Simulation summary

MVS run on HfPdCu (space group I4mm) finished: average DOS within approximately ±0.2 eV of the Fermi level = 0.363 states/eV per atom, Fermi-surface average of v_F = 5.209 10⁵ m/s
PET-OMat-S (machine-learned potential) run on CoPtPdCu (space group #216) finished: volume = 13.7 Å^3/atom